DFT results

We ran hybrid DFT (HSE06) on rhombohedral SnPb3Se3Te [R3m] and found that its calculated smallest direct gap is 1.501 eV.

We ran DFT-LDA on tetragonal AgGaTe2 [I-42d] (biaxial ε∥ = -1.5%, (110) plane) and found that its calculated smallest direct gap is 0.248 eV. Measurements on unstrained AgGaTe2 (chalcopyrite, I-42d) find a band gap of 1.32 eV (300 K).

We ran DFT (PBEsol) on orthorhombic SnSi7 [Pmm2] (at p = 1.5 GPa) (remark: doubtful: the gap is so narrow that the bands may be crossed or inverted) and found that its calculated smallest direct gap is 0.245 eV.

When tetragonal LiYSe2 [P4/mmm] is calculated with GW (G0W0@r2SCAN), the calculated smallest direct gap is 1.427 eV.

When RbAcTe2 [P63/mmc] is calculated with hybrid DFT (HSE06), the calculated smallest direct gap is 2.994 eV.

When cubic K2OsZnC6N6 [Fm-3m] is calculated with DFT (r2SCAN), the calculated smallest direct gap is 4.513 eV.

When orthorhombic Ga4PAsSb2 [Pmm2] is calculated with MS1, the calculated smallest direct gap is 0.290 eV.

We ran PBE0 on rhombohedral KZn2BO3Cl2 [R32] (biaxial ε∥ = -0.75%, (0001) plane) and found that its calculated smallest direct gap is 6.688 eV, its energy relative to the unstrained cell is 0.819 meV/atom and its mean in-plane stress, positive in tension is -0.819 GPa.

When tetragonal CsKRb2Mg4P4 [I4mm] ((100) biaxial strain, ε∥ = +2%, ε⊥ = 0) is calculated with hybrid DFT (HSE06), the calculated smallest direct gap is 2.110 eV.

When monoclinic C2H6Zn [P2_1/c] (at p = 0.5 GPa) is calculated with SOGGA, the calculated smallest direct gap is 4.425 eV.

When trigonal SrCa2P2 [P-3m1] is calculated with hybrid DFT (HSE06), the calculated smallest direct gap is 2.757 eV and the hole mass (harmonic mean over directions) is 0.655 m_e.

We ran vdW-DF2 on orthorhombic Mg3MoP4 [Pmn2_1] and found that its calculated smallest direct gap is 0.866 eV.